Crystal, Symmetry, Theory, Result
CaRuIrGa2, P4/nmm, DFT-r2SCAN, reflectance (λ = 450 nm) 56 %; reflectance (λ = 550 nm) 62 %; reflectance (λ = 633 nm) 64 %; reflectance (λ = 650 nm) 65 %
AlPdRhZr, F-43m, DFT-r2SCAN, imaginary part of the interband dielectric function at 3 eV 16; imaginary part of the interband dielectric function at 5 eV 13
CuScSi, P6_3mc, DFT-r2SCAN, ρλ product along the least favorable axis 135 ×10⁻¹⁶ Ω m²
Tl3NpI2Br6, C2/m, r2SCAN+U, avg. Bader vol. (Tl) 32.0 Å^3; avg. Bader vol. (Np) 19.7 Å^3; avg. Bader vol. (I) 54.3 Å^3; avg. Bader vol. (Br) 41.1 Å^3
InNb4B2P, P-6m2, DFT-r2SCAN, single-crystal elastic constant C11 291 GPa; single-crystal elastic constant C12 117 GPa; single-crystal elastic constant C13 109 GPa; single-crystal elastic constant C33 307 GPa; single-crystal elastic constant C44 138 GPa
ordered Mg0.7Zn0.3, P6_3mc, DFT-r2SCAN, bandwidth of hyperbolic dispersion 0.00 eV; avg. Im ε_inter for λ from 800 to 2500 nm 85
In2Pd3RhLa2, P3m1, DFT-r2SCAN, bandwidth of hyperbolic dispersion 0.00 eV; avg. Im ε_inter for λ from 800 to 2500 nm 33
NiErSi2, Cmcm, DFT-r2SCAN, plasma frequency 4.80 eV; root-mean-square Fermi velocity 6.47 ×10⁵ m/s; bulk resistivity × electron mean free path 14.7 ×10⁻¹⁶ Ω m²; lowest Drude plasma frequency 3.92 eV; largest principal plasma frequency 5.24 eV; product of resistivity and electron mean free path along the most favourable axis 12.4 ×10⁻¹⁶ Ω m²